Simulation summary

| crystal | symmetry | case | method | heat-carrier mean free path (median) [nm] | κ-weighted median phonon speed [km/s] | median lifetime of heat-carrying phonons [ps] |
|---|---|---|---|---|---|---|
| chalcocyanite (CuSO$_{4}$) | - | 600 K | r2SCAN | 4.2 | 2.7 | 1.5 |
| SrCaTeSe | R3m | 600 K | r²SCAN+rVV10 | 12 | 2.0 | 5.9 |
| Cs2Cu2TiSe4 | P42/mcm | at 300 K | r²SCAN+rVV10 | 22 | 1.6 | 13 |
| Gd$_{2}$S$_{3}$ | Pnma | 600 K | r2SCAN | 11 | 2.3 | 3.9 |